Computed values

niccolite (NiAs), (11-20) surface plane, 5.4 Å thick layer
functional: vdW-DF-C09
workfunction: 4.78 eV

tetragonal CaPd<sub>2</sub>P<sub>2</sub>(1 0 0) surface (I4/mmm), 6.2 Å thick layer
functional: PBEsol
workfunction: 4.08 eV

trigonal CoNi<sub>2</sub>Si<sub>6</sub>(10-10) surface (P-3m1), 13.0 Å thick layer
functional: LDA
workfunction: 4.92 eV

MgAl<sub>2</sub>Si<sub>2</sub>, slab cut parallel to the (11-20) plane, about 8 Å thick, orientation given in the ordered crystal's axes, with tin in place of the outermost aluminum
functional: PBEsol
workfunction: 4.40 eV

orthorhombic CsLaSi<sub>4</sub>(1 1 0) surface (C222<sub>1</sub>), 6.7 Å thick layer
functional: RPBE+D3+SOC
workfunction: 2.16 eV

orthorhombic PtNiSi<sub>2</sub>(0 1 0) surface (Pmc2<sub>1</sub>), 17.3 Å thick layer
functional: PBEsol
workfunction: 4.77 eV

monoclinic HfSnSe<sub>4</sub> (C2/m), 2D slab, 2L
functional: PBE+D3(BJ)
workfunction: 5.83 eV

rhombohedral PbGe(11-20) surface (R-3m), 3.4 Å thick layer
functional: LDA
workfunction: 4.41 eV

ScTaB2 (Pmn21), (100) surface, 9.4 Å film
functional: PBEsol
workfunction: 3.66 eV

orthorhombic Ru<sub>2</sub>CoNi<sub>3</sub>Al<sub>6</sub>(0 1 0) surface (Cmmm), 6.2 Å thick layer
functional: PBE
workfunction: 4.83 eV

trigonal Au<sub>3</sub>AgIn(11-20) surface (P3m1), 9.2 Å thick layer
functional: r2SCAN
workfunction: 4.63 eV

tetragonal Co<sub>2</sub>NiSi<sub>6</sub>(1 0 0) surface (I4/mmm), 5.7 Å thick layer
functional: LDA
workfunction: 5.05 eV

Bi3SbSe2Te4 (Cm), (010) surface, 6.4 Å film
functional: PBEsol
workfunction: 4.40 eV

Nb2Cr2CN (P4mm), (110) surface, 6.4 Å film
functional: r2SCAN
remark: doubtful
workfunction: 3.99 eV

hexagonal MoSi<sub>2</sub>(0001) surface, 6.6 Å thick layer
functional: r2SCAN
workfunction: 4.12 eV
measured: MoSi2 (I4/mmm): work function 4.73 eV

orthorhombic AuCuSn<sub>8</sub>(1 0 0) surface (C222), 10.0 Å thick layer
functional: r2SCAN
workfunction: 4.39 eV

Ga<sub>2</sub>TeSe, neutral point defect Vac<sub>Ga</sub> (next to 1 Ga and 3 Se) in a sheet, periodic cell with 36 atoms
functional: LDA
remark: doubtful
workfunction: 5.42 eV

monoclinic BaNi<sub>2</sub>As<sub>2</sub>(0 0 1) surface (C2/m), 11.7 Å thick layer
functional: PBE
workfunction: 4.20 eV

phi-AgIn<sub>2</sub>(1 0 1) surface, 11.1 Å thick layer
functional: PW91
workfunction: 3.82 eV

tetragonal Li<sub>4</sub>RhH<sub>4</sub>(0 0 1) surface (I4/m), 8.0 Å thick layer
functional: PBE
workfunction: 3.05 eV

ScAlN2 (R-3m), (11-20) surface, 4.5 Å film
functional: LDA
workfunction: 3.97 eV

AuCu I(1 1 0) surface, 12.0 Å thick layer
functional: r2SCAN
workfunction: 4.88 eV

orthorhombic W<sub>3</sub>Ge<sub>2</sub>Si<sub>4</sub>(0 1 0) surface (Fmm2), 13.9 Å thick layer
functional: PBEsol
workfunction: 4.48 eV

VW<sub>2</sub>, slab cut parallel to the (001) plane, approximately 13 Å thick, {110} in cubic notation, with rhenium replacing the outermost tungsten
functional: LDA
workfunction: 4.95 eV

trigonal IrCo<sub>3</sub>Ru<sub>2</sub>(10-10) surface (P-3m1), 9.1 Å thick layer
functional: PBEsol
workfunction: 4.73 eV

CsCl-type RuTi(1 1 0) surface, 13.1 Å thick layer
functional: PBEsol
workfunction: 4.52 eV

Au<sub>2</sub>Ag, slab cut parallel to the (0001) plane, approximately 14 Å thick, {111} in cubic notation, with palladium replacing the outermost gold
functional: r2SCAN
workfunction: 5.16 eV

HfTiC (Cmmm), (100) surface, 10.6 Å film
functional: PBE
workfunction: 3.44 eV

tetragonal RuCo<sub>3</sub>Al<sub>4</sub>(1 1 0) surface (P4/mmm), 10.1 Å thick layer
functional: PBE
workfunction: 4.98 eV

BaFe2PAs (I4mm), (100) surface, 5.7 Å film
functional: PBEsol
remark: doubtful
workfunction: 3.73 eV

fcc Ni(0 0 1) surface, 8.8 Å thick layer
functional: PBEsol
workfunction: 5.03 eV
measured: work function 5.22 eV ((001) face)

tetragonal MgFe<sub>2</sub>O<sub>3</sub>(0 0 1) surface (I4/mmm), 19.3 Å thick layer
functional: PBEsol
workfunction: 3.29 eV